r2SCAN meta-GGA predicts that the (1 0 0) surface of Ge2Si2C (Imm2, No. 44) (7.1 Å thick film) (remark: doubtful: the cells may differ in a second way, such as a distortion that only some of them made, so their differences needn't come from the stated change) has a geometric slab thickness excluding atomic radii of 6.623 angstrom. HSE06 hybrid DFT gives the (1 0 0) surface of KSnH (Ama2, No. 40) (9.3 Å thick film) a geometric slab thickness excluding atomic radii of 7.345 angstrom and a smallest interatomic separation of 1.808 angstrom. DFT (PBEsol) predicts that the (010) surface of LiC2HO2 (P-1) (9.4 Å film) has a geometric slab thickness excluding atomic radii of 7.768 angstrom and a smallest interatomic separation of 1.095 angstrom. HSE06 hybrid DFT predicts that the (11-20) surface of SrHOCl (P6_3mc, No. 186) (4.1 Å thick film) has a geometric slab thickness excluding atomic radii of 3.181 angstrom and a smallest interatomic separation of 0.957 angstrom. HSE06 hybrid DFT predicts that the (11-20) surface of CaCdPH (P6_3mc, No. 186) (4.2 Å thick film) has a geometric slab thickness excluding atomic radii of 2.509 angstrom and a smallest interatomic separation of 1.842 angstrom. r2SCAN meta-GGA predicts that the (1 0 0) surface of Ca2PdH4 (I4/mmm, No. 139) (8.8 Å thick film) has a geometric slab thickness excluding atomic radii of 7.957 angstrom and a smallest interatomic separation of 1.646 angstrom. r2SCAN meta-GGA predicts that the (1 0 0) surface of SrIn8 (I4/mmm, No. 139) (9.8 Å thick film) (remark: doubtful: the cells may differ in a second way, such as a distortion that only some of them made, so their differences needn't come from the stated change) has a geometric slab thickness excluding atomic radii of 8.976 angstrom. HSE06 hybrid DFT predicts that the (10-10) surface of CsH (P6_3/mmc, No. 194) (18.6 Å thick film) has a geometric slab thickness excluding atomic radii of 17.28 angstrom and a smallest interatomic separation of 3.017 angstrom. HSE06 hybrid DFT predicts that the (110) surface of Rb3CoH6 (Fm-3m) (8.9 Å film) has a geometric slab thickness excluding atomic radii of 8.060 angstrom and a smallest interatomic separation of 1.544 angstrom. HSE06 hybrid DFT gives the (010) surface of CsPO2H2 (Pnma) (9.9 Å film) a geometric slab thickness excluding atomic radii of 8.896 angstrom and a smallest interatomic separation of 1.419 angstrom. r2SCAN meta-GGA gives the (11-20) surface of La4Zn3Ga (R-3m, No. 166) (13.1 Å thick film) (remark: doubtful: the cell's symmetry or starting geometry may have kept it from a lower structure) a geometric slab thickness excluding atomic radii of 10.57 angstrom. r2SCAN meta-GGA predicts that the (100) surface of Fr2PtH2 (I4/mmm) (6.6 Å film) has a geometric slab thickness excluding atomic radii of 4.349 angstrom and a smallest interatomic separation of 1.660 angstrom.